Simulation summary

| Compound | Space group | Functional | Volume [Å³ per atom] |
|---|---|---|---|
| Ga2AlInSbAs3 | Pmm2, no. 25 | PET-OMat-S (machine-learned potential) | 26.8 |
| Pd2Au4In3 | C2/c | PET-OMat-S (machine-learned potential) | 18.7 |
| CuNiBa6 | P-31c, no. 163 | SevenNet-l3i5 (machine-learned potential) | 52.3 |
| SnCaGeP2 | R3m, no. 160 | rev-vdW-DF2 | 22.7 |
| In3AgRh2La3 | P-62m, no. 189 | PET-MAD-S 1.6 (machine-learned potential) | 23.8 |
| Cd2Cu4SiGeSe4Te4 | P1, no. 1 | DFT (PBEsol) | 24.9 |
| SbAsSe4 | Cm, no. 8 | PET-MAD-S 1.6+D3(BJ) (machine-learned potential) | 26.9 |
| NiCo3Ir | R3m, no. 160 | MACE-MPA-0 (machine-learned potential) | 12.0 |